First-principles data

Compound & Space group & System & Theory & Remark & Result \\
\hline
polar orthorhombic zirconia & - & Cu_Zr & DD-RSH-CAM & less sure for a partly filled d or f shell; the carriers may be the host's own; a charge may not be stable; this method missed its lab check & transition level above valence band (+4/+3) 1.13 eV; transition level below conduction band (+4/+3) 5.34 eV \\
a-SiO2 with an OH site density of 4.1 sites/nm² & - & reaction Ru(dmbd)(CO)3 → Ru(dmbd)(CO)2* + CO (Ru(dmbd)(CO)3 = tricarbonyl(2,3-dimethylbutadiene)ruthenium) at a full inhibitor layer of butylphosphonic acid (bound by BuPO3H2 + OH* → PC4H10O3* + H2O; 3.4 per nm²), 1.45 nm² cell, gas at 10 Pa & transition-state theory on r²SCAN+rVV10 & not checked against measurements; from a constrained structure, not a true saddle; one patch of a glass that a learned potential made; the slab has a lower form; with estimated vibrations & log10 of the prefactor of the reaction from the adsorbed state in s⁻¹ (250 °C) 13.6; log10 of the rate constant of the reaction from the adsorbed state in s⁻¹ (250 °C) -34.7 \\
Pb/1H-WSe2 monolayer with one upper-face Se monovacancy (one Pb atom, no substrate) & - & - & rev-vdW-DF2 on r²SCAN+rVV10 geometries & not checked against measurements & barrier to pass through the sheet from where it lands (from above) 6.99 eV; barrier to pass through the sheet from where it lands (from below) 5.03 eV \\
clean Co(0001) & - & ordered monolayer of the sulfonic acid C12H26O3S (R-SO3H → RSO3* + ½ H2, R = dodecyl), 4.76 molecules per nm², 1 per cell & rev-vdW-DF2 & not checked against measurements; uncertain by about 0.2 μB & change in the ferromagnetic slab's spin moment on coating 0.0 μB per molecule \\
monoclinic hafnium oxide & #14 & La_Hf-Vac_O, on the O site with 3 Hf neighbours at a mean 2.08 Å, net spin 1 μB at charge +2 and 0 μB at charge +1 & HISS + one-dimensional multiphonon theory with HSE06 coupling & the host also self-traps holes; such values missed their lab check badly, and real capture can be far faster & direct multiphonon capture cross-section at 300 K (hole capture at charge +1) 2.8e-18 cm² \\
interstitial O in amorphous InGaZnO4 of low density (5.24 g/cm³) & - & at a site where it rests at charge 0 as a peroxide ion, with O bonded to Ga at 1.93 Å, In at 2.28 Å, and O bonded to Zn at 1.96 Å, In at 2.22 Å & r²SCAN & a learned potential made the glass; not checked against measurements, and a related check on crystals missed; one site in one model & transition level above valence band (0/-2) 0.57 eV \\
AuTe2I & Pmma & r2SCAN structure, axes b < c < a & r²SCAN with spin–orbit coupling & without dispersion, so weakly bound layers or chains may lie too far apart; its Fermi surface is small, so slight doping could change this greatly & mean Fermi velocity 3.94 ×10⁵ m/s \\
monoclinic P21/c HfO2 with 6.25% cation-site La doping and 1.56% of O sites vacant for charge compensation & - & clamped to the polar phase's (001) plane at -3% biaxial strain, in its own lowest orientation, one quasi-random Hf30La2O63 cell & LDA & not checked against measurements & mean static permittivity (at fixed strain) 17.3; static permittivity normal to the film (at fixed strain, with its long axis along the film's normal and its twofold axis in the film's plane) 15.3; mean optical permittivity 5.06; lowest principal static permittivity (at fixed strain) 15.0; middle principal static permittivity (at fixed strain) 17.9; highest principal static permittivity (at fixed strain) 18.8 \\
Sc substituting for Al at the coincidence interface of Al3Sc(111) with Si-terminated 3C-SiC(111) & - & most stable site, one antisite atom per 1.16 nm², matched at 4:13 surface cells, rotated by 13.9°, SiC strained by 4.1% and 4.1% & r²SCAN & an idealized interface, with no sites tried inside the SiC & shortest Sc-C distance from the antisite atom 2.54 Å; shortest Sc-Si distance from the antisite atom 2.68 Å; shortest Sc-Al distance from the antisite atom 2.77 Å; shortest Sc-Sc distance from the antisite atom 2.99 Å; Bader charge of the Sc antisite atom 1.30 e; Hirshfeld magnetic moment of the Sc antisite atom 0.00 μB \\
decomposition of adsorbed star-like C4 to adsorbed CCC and an adsorbed C atom over Rh(211) & - & star-C4: three bare carbon atoms around a fourth & harmonic transition-state theory on r²SCAN+rVV10//rev-vdW-DF2 & the same calculation in rev-vdW-DF2 missed its lab check on barriers; the slab's lower magnetic state isn't used & log10 of the forward rate constant in s⁻¹ (200 °C) 9.3; log10 of the forward rate constant in s⁻¹ (300 °C) 10.0; log10 of the forward rate constant in s⁻¹ (400 °C) 10.5; log10 of the backward rate constant in s⁻¹ (300 °C, per site at unit coverages) -2.5 \\
gaseous Mo(CNMe) & - & name: (methyl isocyanide)molybdenum & CCSD(T)//ωB97X-D3(BJ) & not checked against measurements; a ground state's spin is unsure & adiabatic ionization energy 5.31 eV; vertical electron affinity 0.89 eV; adiabatic electron affinity 0.97 eV \\
silicon & - & H_i, net spin 0 μB at charge +1 and 1 μB at charge 0 & r²SCAN & one charge is never the lowest (negative U); from an extrapolated curve; such barriers missed their lab check, and real ones can be far lower & classical capture barrier from the configuration-coordinate curves (electron capture at charge +1) 0.20 eV \\
Si2N2O & Cmc21 & F on O's site next to a vacancy of N, charge +1, spin 1/2, about C1 symmetry, nucleus: Si with 1 O at 1.60 Å and 2 N at 1.70 to 1.73 Å, 3.2 Å from the atom with the most spin & r²SCAN on HSE06 geometries & this charge is never the stable one & net spin on the atom (in its Voronoi cell) 0.237 electrons \\
amorphous ternary oxide containing indium and gallium in a mole ratio of 1 to 1 & - & O atom (bonded to 1 In and 2 Ga; 3.11 Å from the defect) at interstitial H (charge -1; as H on metal; nearest metals In at 1.9 Å, In at 2.3 Å, In at 2.7 Å, In at 3.2 Å and Ga at 3.4 Å) & r²SCAN & such values missed their lab check; a learned potential made the glass; usually not the lowest form at this charge & quadrupole coupling C_Q of ¹⁷O 6.41 MHz; field-gradient asymmetry η 0.43 \\
Ru(cyclo[C(CH(CH2)(CH3))CHCHC(CH3)CHCH])(chd) adsorbed on Ru(10-15) & - & chd: 1,3-cyclohexadiene & rev-vdW-DF2 & - & net Bader charge on the adsorbate -0.83 e; work function change on adsorption (one adsorbate per 1.69 nm²) -0.95 eV; highest harmonic wavenumber of the adsorbate 3077 cm-1 \\
H_i defect in amorphous In-Ga-Zn oxide, cation ratio In:Ga:Zn = 10:1:1 & - & mean over sites & r²SCAN & a learned potential made the glass; not checked against measurements; the RPA puts such levels lower in energy; some of its traps are shallow in r2SCAN, and may ionise in a larger cell & transition level below conduction band (+1/-1) -1.25 eV; transition level below conduction band (+1/-1, after any downhill hop at each charge) -1.26 eV \\
beta-Ga2O3 & C2/m & As on O's site, on the O site with 3 Ga neighbours at a mean 1.91 Å, net spin 0 μB at charge +1 and 1 μB at charge 0, in a metastable form at charge +1 & DD-r²SCAN & one charge is never the lowest (negative U) & transition level above valence band (+1/0) 3.46 eV; transition level below conduction band (+1/0) 2.08 eV \\
single Sr atom on suspended single-layer 1T-SnS2 with one V_S in the top face & - & at its deepest site & r²SCAN+rVV10 & - & height above the sheet's mid-plane 0.66 Å; Bader charge of Sr 1.51 e; Hirshfeld moment of Sr 0.00 μB; net spin moment 0 μB; shortest Sr-S distance 2.83 Å; shortest Sr-Sn distance 3.32 Å \\
dissociation of adsorbed SiHCl2 into adsorbed SiCl2 and H on the Co/Si-terminated CoSi2(110) surface & - & - & harmonic transition-state theory on rev-vdW-DF2 & this method missed its lab check on barriers & log10 of the forward rate constant in s⁻¹ (200 °C) 13.0; log10 of the forward rate constant in s⁻¹ (300 °C) 13.0; log10 of the forward rate constant in s⁻¹ (400 °C) 13.1; log10 of the backward rate constant in s⁻¹ (300 °C, per site at unit coverages) 12.7 \\
wurtzite-type AlN containing Hf at 12.5% of cation sites and charge-balancing cation vacancies at 4.17% of cation sites & - & stress-free, one quasi-random Al40Hf6N48 cell, uniform polarization reversal through the layered hexagonal structure & HSE06 on r²SCAN+rVV10 geometries & not checked against measurements & switching barrier 137.9 meV per formula unit \\
Al on Ta's site in amorphous Ru50Ta50 & - & mean over sites & r²SCAN & this method missed its lab check; a learned potential made the glass; only 1 site gave a value; sites were chosen for an easy hop of the host's atom & activation energy of the vacancy hop relative to Ta's own (barrier difference less binding) -1.05 eV \\
gaseous RuCl4 & - & name: ruthenium tetrachloride & binary-encounter-Bethe (BEB) theory on Hartree-Fock orbitals with an ωB97M-V threshold & not checked against measurements; Hartree-Fock's electronic state may differ from DFT's; a ground state's spin is unsure & electron-impact ionization rate coefficient (Maxwellian electrons, kT = 2 eV) 3e-16 m³/s; electron-impact ionization rate coefficient (Maxwellian electrons, kT = 3 eV) 2.7e-15 m³/s; electron-impact ionization rate coefficient (Maxwellian electrons, kT = 5 eV) 1.9e-14 m³/s; electron-impact ionization rate coefficient (Maxwellian electrons, kT = 10 eV) 1.1e-13 m³/s \\
reaction CdS⁻(g) → Cd(g) + S⁻(g) & - & - & ωB97M-V//ωB97X-D3(BJ) & not checked against measurements & dissociation energy at 0 K 1.29 eV \\
β-Si3N4(0001) with a mixed termination of 6.0 OH nm⁻² and 6.0 NH nm⁻² & - & etch step (*N)2(*NH)SiF + H2O(g) → (*N)(*NH)SiF(OH) + *NH (H2O breaking the Si-N back bond (to *N)), 1.50 nm² cell & HSE06-D3(BJ)//r²SCAN+rVV10 with a CCSD(T) cluster correction & r2SCAN+rVV10 missed its lab check on barriers; a higher saddle may lie on the way; the saddle covers only a later part of the step; the saddle may be that of another motion; the surface is metastable, as it has a lower form & activation barrier (from the adsorbed state) 1.93 eV; transition-state energy (relative to the separated reactants) 1.42 eV \\